Simulation summary

* cubic SnTe, Cr_Sn defect, 1-in-16 replacement: r2SCAN meta-GGA energy of substitution 0.36 eV
* PtTe in R-3m, P_Pt defect, 1-in-14 replacement: optB88-vdW (remark: doubtful: it includes the strain energy of another functional's geometry) energy of substitution 0.79 eV
* CaMo2O6 in C2/m: r2SCAN meta-GGA mean nearest-neighbour (NN) distance of molybdenum for a coordination number of 5 1.928 Å
* MgLa3AlS7 in P6_3, P_S defect (site 3 of 3), 1-in-14 replacement: r²SCAN+rVV10 calculated max. energy gap near E_F 1.294 eV, calculated gap between the highest occupied and lowest unoccupied levels 0.692 eV
* Ba5As2 in C2/c: HSE06 hybrid DFT calculated energy band gap 0.00 eV
* Pt2AuSn6 in P-31m: DFT (PBEsol) (remark: without LO-TO splitting) top zone-centre optical mode 172 1/cm
* YPtAg, (010)-oriented film, ≈14-Å-thick layer with the outermost Y substituted by Nd, indices in the ordered crystal's lattice basis: DFT (PBEsol) electron work function 2.20 eV
* Hf2PtAu in P2_1/m, (100) surface, t_film = 10.2 Å: HSE06 hybrid DFT (remark: doubtful) mean density of states in a window of roughly ±0.2 eV centred on E_F 0.466 states/eV per atom
* Mg2Pt in I4/mcm, (101) surface, t_film = 6.3 Å: HSE06 hybrid DFT (remark: doubtful) mean density of states in a window of roughly ±0.2 eV centred on E_F 0.304 states/eV per atom
* Li2CuRhO4 in P2/m, neutral Li-on-Rh antisite, 32-atom cell, from the pure elements: AM05 (remark: doubtful: it includes the strain energy of another functional's geometry) E_f -0.73 eV
* Ba2AlTe4 in P2_1/m, neutral Vac_Ba defect (9-fold site), 28 atoms per supercell, pure elements as reference: PET-MAD-S 1.6 (machine-learned potential) E_f 5.80 eV
* LaAg9Zn3 in P-1, neutral Zn_Ag defect (14-fold site), 26 atoms per supercell, pure elements as reference: MACE-MPA-0 (machine-learned potential) E_f -0.02 eV
* BaY3Ru in P63/mmc: PET-OMAD-S (machine-learned potential) cell volume per atom 31.7 Å³/atom
* CaAl2Te4 in I422, (100) surface, t_film = 16.0 Å: sX-LDA valence band maximum below the vacuum level 6.14 eV
* Zr3Mn3Ge2Si in P-62m: MACE-MPA-0 (machine-learned potential) Hill-averaged shear modulus G_H 63.94 GPa, E_VRH 163.3 GPa, elastic modulus C11 188.9 GPa, elastic modulus C12 64.23 GPa, elastic modulus C13 106.6 GPa, elastic modulus C33 168.5 GPa
* ScCu9Al2 in C2/m, neutral Al-on-Cu antisite (7-fold site), 36-atom cell, from the pure elements: DFT-LDA (remark: doubtful: it includes the strain energy of another functional's geometry) E_f -0.81 eV
* NiGe2 in Fm-3m, (111) surface, t_film = 13.1 Å: MACE-MPA-0 (machine-learned potential) surface energy γ 0.69 J/m2
* AlB2 in P-3m1, Nb_Al defect, 1-in-18 replacement: DFT (PBEsol) mean density of states in a window of roughly ±0.4 eV centred on E_F 0.117 states/eV per atom
* AgBi3O4Br2 in Amm2, neutral Br vacancy (20-fold site), 30-atom cell, from the pure elements: MACE-MPA-0 (machine-learned potential) E_f 1.72 eV
* La2CrGa6 in Fm-3m: PET-OMat-S (machine-learned potential) (remark: not the ground state) Hill-averaged shear modulus G_H 33.03 GPa, E_VRH 85.15 GPa, elastic modulus C11 139.3 GPa, elastic modulus C12 31.14 GPa, elastic modulus C44 23.47 GPa, polycrystalline Poisson's ratio ν (Hill average) 0.289
* ordered Sn0.125Ge0.6875Si0.1875 in Pm, neutral Vac_Si defect (next to 1 Ge, 1 Si and 2 Sn), 32 atoms per supercell, pure elements as reference: r2SCAN meta-GGA (remark: doubtful) E_f 1.70 eV
* Mg3TaIr4 in P4/mmm, Fe_Ir defect, 1-in-16 replacement: DFT (PBEsol) mean density of states in a window of roughly ±0.4 eV centred on E_F 0.348 states/eV per atom, spin polarization around the Fermi energy -23.70 %, cell spin magnetic moment 1.311 μB, largest on-site spin moment 1.507 μB
* Cs3Rb3Bi2 in P3m1, (11-20) surface, 16.1 Å film: N12 mean density of states in a window of roughly ±0.2 eV centred on E_F 0.837 states/eV per atom
* Ag2CuAl4 in Imm2, (110) surface, t_film = 11.3 Å: DFT (PBEsol) electron work function 4.35 eV